Simulation summary

With HSE06 hybrid DFT, we obtain for AgCl6K2V (C2/m) a maximum absolute site-projected moment within V spheres of 1.75 μ_B.
With r2SCAN meta-GGA, we obtain for NiSiV6 (Pm-3) a bulk elastic modulus of 207 GPa.
With r2SCAN meta-GGA, we obtain for O8RuSnSr4 (P4/mmm) an elastic shear modulus of 72.2 GPa, a Young's modulus of 183 GPa, a Poisson ratio (ν) of 0.27, a density of 5.80 g/cm3, a hydrostatic bulk modulus of 133 GPa and an elastic anisotropy index Aᵁ of 0.21.
Calculations on Ga2GeSe6 (C2/c) with r2SCAN+rVV10 yield a me* at 24° from [101] of 0.75 m₀, a me* at 15° from [10−1] of 1.4 m₀ and an electron effective mass along b of 2.3 m₀.